{"compound": "pristine C54-TiSi₂(001)", "system": "reaction [C4H10O3P]H* + Hf(NMe2)4 → [C4H10O3P]Hf(NMe2)3* + HNMe2 (Hf(NMe2)4 = tetrakis(dimethylamido)hafnium) at a full inhibitor layer of butylphosphonic acid (bound by BuPO3H2 → PC4H10O3* + H*; 3.8 per nm²), 1.57 nm² slab cell, gas phase at 10 Pa", "method": "transition-state theory on r2SCAN+rVV10", "remark": "not checked against measurements; other bonds change too; the slab has a lower form; with estimated vibrations", "activation energy from the local Arrhenius slope for gaseous product desorption at 250 °C [eV]": 0.90, "log10 A (s⁻¹) for desorption of the gaseous product at 250 °C": 18.6, "log10 of the desorption rate constant of the gaseous product in s⁻¹ at 250 °C": 9.9}
{"compound": "silicon (100) surface, initially bare with p(2×2) buckled dimers, with 5.1 × 10¹⁴ Br atoms/cm² adsorbed", "system": "removal of one surface atom as SiBr2(g), periodic surface cell, 1.18 nm² in area", "method": "r2SCAN+rVV10", "remark": "not checked against measurements; an upper bound", "energy cost of removal at the easiest site found, with any ligands abstracted from the surface [eV]": 5.51}
{"compound": "SiO₂-covered Si(001) (model #3)", "system": "Si atom (bonded to 3 O at 1.63 to 1.65 Å and 1 Si at 2.40 Å; 1.5 Å from the defect's centre; 1.3 Å into the amorphous SiO2 from the interface) at an O vacancy (charge 0; 2.7 Å into the amorphous SiO2 from the interface) in a stack", "method": "r2SCAN ΔSCF on HSE06 geometries", "remark": "atoms' shifts narrowly missed their lab check; one small model of the interface; the frozen core made Si's shifts 12% too large in test molecules; includes this model's interface dipole", "Si 2p core-level shift relative to the mean binding energy inside defect-free Si [eV]": 3.16}
{"compound": "bare RuAl (110) substrate", "system": "surface Ru atom (bonded to 6 Al and 4 Ru, and to Cl of the adsorbate; 0.1 Å above the adsorbate-free surface's top heavy atom; one of 3 alike) beside reacted GeCl4 (split into ClGe (on Ru) and 3 × Cl (on Al and Ru)), surface concentration Γ = 1.00 nm⁻²", "method": "r2SCAN on r2SCAN+rVV10 geometries", "remark": "other products may be lower", "ground-state QTAIM charge of Ru [e]": -1.52, "final-state Bader charge of Ru, including the core-hole charge [e]": -1.39, "spread of the Ru 3d5/2 initial-state shifts across like atoms (highest minus lowest) [eV]": 0.07}
{"compound": "O interstitial in a metal–insulator–metal stack of amorphous SiO₂ with Pt(111) electrodes", "system": "2.0 Å from the outermost atomic plane of the electrode at interface 1, 9.9×10¹³ cm⁻²", "method": "DFT (PBEsol)", "remark": "one site in one model; not checked against measurements", "formation energy with EF at the electrode Fermi level, relative to O₂ molecules [eV]": -1.66}
{"compound": "amorphous InGaZnO₄ (a-InGaZnO₄)", "system": "In atom (neighbours O at 2.07, 2.13, 2.17, 2.19 and 2.22 Å; nearest metal Zn at 3.06 Å; 4.19 Å from the defect) at an O vacancy (charge +1; the missing O was bonded to 1 In and 3 Zn; nearest metals Zn at 2.0 Å, In at 2.1 Å, Zn at 2.2 Å, Zn at 2.5 Å and Zn at 3.4 Å)", "method": "DFT (r2SCAN)", "remark": "a learned potential made the glass; it may ionize in a larger cell; this form is never the stable one in HSE06", "s contribution to the local spin moment in the PAW sphere [electrons]": 0.004, "p component of the local spin magnetization in the PAW sphere [electrons]": 0.000, "d contribution to the atomic spin moment inside the PAW sphere [electrons]": 0.000}
{"compound": "Co(acac)2 adsorbed on Co/Si-terminated CoSi2(110)", "system": "acac: acetylacetonate", "method": "optB88-vdW//rev-vdW-DF2", "remark": "the same calculation in rev-vdW-DF2 missed its lab check on binding energies", "ΔG_ads (harmonic approximation, 200 °C, 10 Pa) [eV]": -1.48, "ΔG_ads (harmonic approximation, 300 °C, 10 Pa) [eV]": -1.14, "ΔG_ads (harmonic approximation, 400 °C, 10 Pa) [eV]": -0.80}
{"compound": "gaseous Cu(CO)⁻", "system": "singlet, in loosely held pieces, anion of: carbonylcopper", "method": "r2SCAN-D4//ωB97X-D3(BJ)", "remark": "a ground state's spin is unsure", "ΔE_elec(triplet − singlet) [eV]": -0.06}
{"compound": "gas-phase ion-pair formation e⁻ + BMeCl → BCl⁻ + CH3⁺ + e⁻", "method": "r2SCAN-D4//ωB97X-D3(BJ)", "remark": "not checked against measurements", "thermochemical threshold at 0 K [eV]": 12.94}
{"compound": "the gas-phase reaction [Sc(SiMe3)3]2 → 2 Sc(SiMe3)3", "method": "a collision-limit estimate on ωB97M-V//PBE0-D3(BJ)", "remark": "not checked against measurements", "common logarithm of an upper bound on the high-pressure-limit rate constant in s⁻¹ at 200 °C": -14.1, "common logarithm of an upper bound on the high-pressure-limit rate constant in s⁻¹ at 300 °C": -7.7, "common logarithm of an upper bound on the high-pressure-limit rate constant in s⁻¹ at 400 °C": -3.3}
{"compound": "O-site N dopant in a-In₂O₃", "system": "charge +1, as N bonded to an O, with O bonded to In at 2.10 Å, In at 2.41 Å, and N bonded to In at 2.15 Å, In at 2.16 Å, In at 2.26 Å", "method": "DFT (r2SCAN)", "remark": "a learned potential made the glass", "O–N bond distance [angstrom]": 1.557, "highest harmonic vibrational frequency of the defect atoms (host fixed) [cm⁻¹]": 694, "net atomic charge of that O from Bader analysis [e]": -0.87, "net atomic charge of that N from Bader analysis [e]": -0.87}
{"compound": "bare TiO₂-terminated tetragonal SrTiO₃(001)", "system": "etch step Cl2(g) → Cl (on 1 O and 1 Ti) + Cl (on 1 Ti) (Cl2 breaking its Cl-Cl bond), periodic surface cell, 1.21 nm² in area", "method": "RPBE//r2SCAN+rVV10", "remark": "not checked against measurements", "E_ads before reaction (negative = bound) [eV]": -0.12, "energy of reaction, separated reactants to product [eV]": -0.33}